HSE gives Sb on the S site (site 3 of 5) in Zn7S5Te2 [P1, #1] (1 in 10) (remark: doubtful: it includes the strain energy of another functional's geometry) an energy of substitution of 3.08 eV.
HSE predicts that a neutral Ca antisite on the La site in InLa2CaO [P4/mmm, #123] (30-atom cell, from the pure elements) (remark: doubtful: it includes the strain energy of another functional's geometry) has a defect formation enthalpy ΔHf of 0.08 eV.
GGA-PBEsol gives a (11-20) surface slab of GaCuMn (about 8 Å thick, with Ni for the outermost Cu) an average nearest-neighbor distance of 2.437 Å, an out-of-plane distance between the outermost atoms of 6.545 Å and a shortest interatomic distance between a substituted site and the remainder of the film of 2.339 Å.
GGA-PBEsol predicts that ReB2-type ruthenium diboride(10-10) surface [P63/mmc, #194] (7.5 Å film) has a work function Φ of 5.05 eV.
GGA-PBEsol gives Hf2MgS4 [C2/m, #12] a cell volume per atom of 19.1 Å^3/atom.
r²SCAN predicts that CuMn2As2O8(001) surface [P-1, #2] (6.2 Å film) has a conduction band minimum below the vacuum level of 5.82 eV.
MACE-MPA-0+D3(BJ) (machine-learned potential) gives ordered Cd0.25Hg0.75Te [Amm2, #38] a cell volume per atom of 37.3 Å^3/atom.
r²SCAN+D3(BJ)-ATM+SOC predicts that Pd2ZrSi2 [Cmc21, #36] has a DOS within ~0.2 eV of EF of 0.368 states/eV per atom.
TM predicts that the (010) surface of La4Br5Cl [C2/m] (8.0 Å film) (remark: doubtful: it includes the strain energy of another functional's geometry) has an E_surf of 0.60 J/m2.
optB88-vdW gives CuSr(11-20) surface [R-3m, #166] (4.3 Å film) (remark: doubtful: it includes the strain energy of another functional's geometry) an E_surf of 0.68 J/m2.
r²SCAN predicts that F on the N site in δ′-niobium(III) nitride [P63/mmc, #194] (12.5% F) has a lattice parameter a of 2.984 Å, a c of 5.679 Å, an average distance from the dopant site to its 6 nearest neighbors of 2.321 Å and a per-atom volume change ΔV/V0 of 2.749 %.
TM predicts that ZrScSe [P4/nmm, #129] (remark: doubtful: it includes the strain energy of another functional's geometry) has a heat of formation of -1.07 eV atom⁻¹.
rev-vdW-DF2 gives AuPS2 [Pm] an average electron effective mass of 0.35 m₀.
PET-OMAD-S (machine-learned potential) predicts that the (0001) surface of Ti3Nb2Al2 [R-3m] (6.7 Å film) has an E_surf of 2.33 J/m2.
DFT-LDA gives Ti3Sb(100) surface [I4/mcm, #140] (10.4 Å film) (remark: doubtful: it includes the strain energy of another functional's geometry) an E_surf of 1.64 J/m2.
HSE gives Sc2GeN [P63/mmc, #194] a DOS within ~0.2 eV of EF of 0.223 states/eV per atom.
r²SCAN-L predicts that MoW2VSe5Te3 [Pm] (remark: doubtful: it includes the strain energy of another functional's geometry) has an energy of mixing ΔE_mix (reference states: Mo3VSe5Te3 and W3VSe5Te3, both in space group Pm) of -2.721 meV per atom.
optB86b-vdW predicts that a (100) surface slab of ZnAgHf (about 8 Å thick (on the ordered crystal's own axes), with Au for the outermost Ag) has a work function Φ of 4.19 eV.
GGA-PBEsol gives AlIn3N4 [Amm2] a cell volume per atom of 14.7 Å^3/atom.
GGA-PBEsol gives Pd7Ti3 [C2/m, #12] a DOS within ~0.2 eV of EF of 0.714 states/eV per atom, a G_Hill of 82.62 GPa, a Hill Young's modulus EH of 217.8 GPa, a Poisson's ratio νH in the Hill approximation of 0.318, an aggregate compressional wave velocity VP of 5.536 km/s and a transverse elastic wave velocity in the polycrystal of 2.861 km/s.
r²SCAN predicts that Ni3AgAl4 [P4/mmm] has a heat of formation of -0.52 eV atom⁻¹.
mBEEF predicts that PdLa2O2 [I4/mmm, #139] (remark: doubtful: it includes the strain energy of another functional's geometry) has a heat of formation of -2.75 eV atom⁻¹.
HSE gives Pb on the Tl site in TlNaRb2F6 [Fm-3m, #225] (1 in 4) a theoretical ε(lowest unoccupied) − ε(highest occupied) of 1.423 eV, a total spin moment per cell of 1 Bohr magnetons and a highest spin moment of any atom of 0.254 Bohr magnetons.
r²SCAN+D3(BJ) predicts that vanadium on the Nb site in NbBaO3 [P63/mmc, #194] (1 in 8) has an energy of substitution of -0.33 eV.
HSE predicts that a neutral Cl vacancy defect (1-fold site) in manganese(IV) chloride [P2/c, #13] (30-atom cell, Cl-rich) (remark: doubtful: it includes the strain energy of another functional's geometry) has a defect formation enthalpy ΔHf of -0.34 eV.
r²SCAN gives AlAgS2O8 [C2/m, #12] a cell volume per atom of 12.0 Å^3/atom.
GGA-PBEsol gives SnMn2F6(11-20) surface [P-31m, #162] (5.5 Å film) a conduction band minimum below the vacuum level of 2.99 eV.
HLE16 predicts that chloromagnesite (anhydrous magnesium chloride) has a theoretical energy gap of 7.36 eV. In experiments on it, the band gap is 9.2 eV.
r²SCAN+D3(BJ) predicts that Ti on the Zr site in Rh3ZrB [Pm-3m, #221] (25% Ti) has a theoretical ε(lowest unoccupied) − ε(highest occupied) of 0.000 eV.
MACE-MPA-0 (machine-learned potential) gives a neutral native O interstitial in Ta2ScBa3O9 [P-3m1, #164] (30-atom cell, from the pure elements) a defect formation enthalpy ΔHf of -0.49 eV.
r²SCAN gives ScHf2Pt9 [P4/mmm] a lattice parameter a of 3.997 Å and a c of 11.98 Å.
vdW-DF3-opt1 gives Mo4VTi7Zr4 [I4/mmm, #139] (middle pair) a DOS within ~0.4 eV of EF of 1.412 states/eV per atom.